When the etch step (*Ge)2(*GeH)Ge(SH) + H2O(g) + H2O(g) → (*Ge)2Ge(OH)(SH) + *GeH2 + H2O(g) (H2O breaking the Ge-Ge dimer bond, with a second H2O as the proton's relay) on SH/H-terminated Ge(100)-(2×1), one SH and one H per dimer, with the SH groups all on one side of the row (site atom Ge initially bonded to S (2.26 Å) and three Ge (2.45, 2.46, 2.50 Å), 1.28 nm² supercell) is calculated with ωB97M-V//r2SCAN+rVV10 (remark: r2SCAN+rVV10 missed its lab check on barriers), the forward activation barrier starting from the adsorbed reactant is 1.58 eV, the ΔETS (relative to the separated reactants) is 0.57 eV, the reverse activation energy from the adsorbed products is 1.10 eV and the largest cumulative energy rise from any state to a later one on the reaction and desorption pathway is 1.58 eV.
We ran PBEsol on r2SCAN geometries on beryllium interstitial in amorphous Ir45Ta55 (relaxed from the largest voids, site-averaged) (remark: the same calculation in r2SCAN missed its lab check; a learned potential made the glass; single hops understate the barrier to diffusion) and found that its minimum migration energy for one hop is 1.31 eV.
When the reaction GeCl2(g) + Cl* → GeCl3* (insertion in a surface bond) at a surface Sn atom next to Ge on Ge(001) surface with a 2×1 surface unit cell and Cl termination (lateral cell area of 2.56 nm²) is calculated with HSE06-D3(BJ)//r2SCAN+rVV10 (remark: not checked against measurements), the surface reaction barrier from the adsorbed reactant, E_act is 0.32 eV, the energy of the transition state above the separated reactants is -0.18 eV, the activation energy for the back reaction is 0.73 eV and the overall activation energy, largest rise from any state to a later one is 0.32 eV.
We ran HSE06 on B on Ga's site next to interstitial H in zinc-blende GaAs (F-43m) (charge 0, spin 1/2, about C3v symmetry, nucleus: B with 1 H at 1.23 Å and 3 As at 2.12 Å, part of the defect, 3.25 Å from the atom with the most spin) and found that its boron-11 quadrupole coupling constant (QCC) is -1.35 MHz, its quadrupolar asymmetry parameter ηQ is 0.00, its N↑ − N↓ in the atom's Voronoi cell is 0.111 electrons, its site-projected net spin of s character (PAW sphere) is 0.022 electrons and its atomic p spin population ρp (PAW sphere) is 0.086 electrons.
We ran r2SCAN+rVV10 on the band of the bend of CH bonded to two C and three W (mixed with the skeletal bend at CH bonded to two C and three W; bend of CH bonded to two C and two W; the 3rd highest in wavenumber of 3 such; one mode per cell) at the reacting site after the step RuCp2 → Ru(C5H5)* + C5H5* on bare W(110) (1.1 nm² cell) (remark: not checked against measurements; the product may have lower forms) and found that its absolute IR intensity A per cell (E-field perpendicular to the surface) is 1.2 km/mol.
We ran r2SCAN+rVV10 on rescaled r2SCAN geometries on an iodine interstitial defect (I_i) in Ni2Al3 (P-3m1, trigonal) (I_Al plus the kicked-out Al atom, p_HI = p_H2 = 1 bar, competing compounds not considered) (remark: not checked against measurements; the lowest interstitial has a host atom off its site, which may take a high barrier to reach; in the undisturbed crystal it would dissolve less, bind to vacancies much more strongly and perhaps move faster) and found that its log10 of the iodine solubility (atoms per host atom) at 100 °C is -62.3, its log10 of the iodine solubility (atoms per host atom) at 400 °C is -36.7 and its log10 of the iodine solubility (atoms per host atom) at 800 °C is -24.7.
We ran PBEsol on the band of the O-C stretch of CH bonded to two C and O (mixed with the Si-O stretch of OH bonded to Si; the lower in wavenumber of 2 such; one mode per cell) at the reacting site after the step O-SiMe3* + [AlMe2(OiPr)]2 → O-Al2Me3(OiPr)2* + SiMe4 (earlier: SiMe3(NMe2) binds at O-H and loses NMe2 as HNMe2) on α-cristobalite SiO2(101) surface with 4.9 single silanol groups per nm² (A_cell = 1.6 nm²) (remark: not checked against measurements; the product may have lower forms; rough, from few k-points) and found that its per-cell infrared absorption intensity summed over x and y in the surface plane is 380 km/mol.
We ran r2SCAN+rVV10 on the band of the antisymmetric C-H stretch of CH3 bonded to Al and Mo (one mode per cell) at the reacting site after the step AlHMe2 → AlMe2* + H* on bare (110)-oriented Mo (A_cell = 1.1 nm²) (remark: such values missed their lab check in r2SCAN+rVV10; the product may have lower forms) and found that its ω_harm is 3087 cm⁻¹, its anharmonic wavenumber ν̃_anh (Morse approximation) is 2955 cm⁻¹ and its harmonic freq. (deuterated, H → D) is 2286 cm⁻¹.